Computed values

Ta in Im-3m by EAM (force field) => shear modulus (VRH average) 68.18 GPa, VRH Young's modulus 182.9 GPa, c11 261.0 GPa, c12 158.1 GPa, c44 82.33 GPa, VRH Poisson's ratio 0.342 [experiment: shear modulus = 70 GPa, Young's modulus = 186.2 GPa (bcc), C11 = 266 GPa (bcc), C12 = 154.5 GPa (bcc, 298 K), C44 = 82.5 GPa (single crystal), Poisson's ratio = 0.35 (bcc, soft annealed)]
AlIn2GaP4 in Pm by PET-MAD-S 1.6 (machine-learned potential) => shear modulus (VRH average) 38.58 GPa, VRH Young's modulus 98.22 GPa, excess enthalpy over a mechanical mixture of Pm In3GaP4 and Pm Al3GaP4 0.672 meV per atom, VRH Poisson's ratio 0.273, empirically estimated Vickers hardness 5.826 GPa, polycrystalline longitudinal sound velocity 5.503 km/s
rhombohedral CuZnSe2 in R3m by PET-OMAD-S (machine-learned potential) => shear modulus (VRH average) 15.94 GPa, VRH Young's modulus 44.37 GPa, c11 94.04 GPa, c12 57.26 GPa, c13 53.55 GPa, c33 100.8 GPa
trigonal InGa2As2Sb in P3m1 by DFT-PBE => shear modulus (VRH average) 28.18 GPa, VRH Young's modulus 70.73 GPa, c11 87.64 GPa, c12 28.05 GPa, c13 24.59 GPa, c33 104.3 GPa
ferroelectric lithium niobate in R3c by MACE-MPA-0+D3(BJ) (machine-learned potential) => shear modulus (VRH average) 51.77 GPa, VRH Young's modulus 133.1 GPa, c11 185.8 GPa, c12 62.38 GPa, c13 59.17 GPa, c33 195.6 GPa [experiment: shear modulus = 68 GPa, Young's modulus = 170 GPa, C11 = 203 GPa (single crystal, constant field), C12 = 55.6 GPa (single crystal, congruent composition), C13 = 75 GPa (single crystal, constant field), C33 = 245 GPa (trigonal, single crystal, 298 K)]
tetragonal NaLiGaH2 in I4mm by PET-OMat-S (machine-learned potential) => shear modulus (VRH average) 18.23 GPa, VRH Young's modulus 45.47 GPa, c11 63.92 GPa, c12 15.13 GPa, c13 17.91 GPa, c33 43.31 GPa
NiCu9 in P-6m2 by PET-OMat-S (machine-learned potential) => shear modulus (VRH average) 52.40 GPa, VRH Young's modulus 140.7 GPa, c11 228.0 GPa, c12 126.3 GPa, c13 93.45 GPa, c33 259.4 GPa
tetragonal ordered ZnS0.4Se0.4Te0.2 in I-4m2 by DFT-PBE => shear modulus (VRH average) 27.71 GPa, VRH Young's modulus 71.81 GPa, c11 104.0 GPa, c12 26.67 GPa, c13 46.79 GPa